Simulation summary

Formula, Space group, System, Method, Remark, Result
monoclinic HfO2, P21/c, Ca_Hf-Ca_Hf complex, PBE0, the host may rearrange around Ca_Hf–Ca_Hf(-2); the host may rearrange around Ca_Hf(0), binding energy Eb (energy cost of separating the pair) for Ca_Hf′′ + Ca_Hf^× ⇌ (Ca_Hf–Ca_Hf)′′ 0.92 eV
V6O11(001) surface, P-1, "O-terminated, with O and 2 V beneath", r²SCAN, -, specific surface energy 1.09 J/m^2
Mg0.631Sn0.369O, Fm-3m, statistically disordered mixed crystal, r²SCAN, "The cell didn't keep the structure that is given, since its atoms moved up to 1.9 Å from their sites and it was strained by 4%, so its values are those of a distorted form; The semilocal gap was 0.11 eV narrower at other k-points than at the end members' valleys, so the gap is too wide by about that", alloy formation energy relative to the end members 15.0 meV atom⁻¹; enthalpic interaction parameter 0.128 eV per shared site; crystal density 4.74 g cm⁻³; (V − V_Vegard)/V_Vegard 13.8 %
B2AsP, P-4m2, "(110) surface, ending in half a plane of B over AsP", r²SCAN, -, E_CBM − ESS (lowest unoccupied surface state) 1.21 eV; mean of the two principal surface stresses (tension positive) 2.1 N/m
NbRuRhCu, Pmmm, -, r²SCAN, -, formation enthalpy -0.26 eV per atom
Ca3Al2Si3O12, Ia-3d, Al on Si's site, HSE06, further charges may be stable, (0/-1) charge transition level above the VBM 0.96 eV; (0/-1) charge transition level below the CBM 6.10 eV
In2Te2Se, Cc, Te_Se, DD-RSH-CAM, -, (+1/0) charge transition level above the VBM 0.20 eV; (+1/0) charge transition level below the CBM 1.74 eV
apatite-type Ba2La3Si3O12F, -, -, r²SCAN, -, hull distance 0.0 meV atom⁻¹; crystal binding energy relative to isolated atoms 6.63 eV per atom; crystal density 5.18 g cm⁻³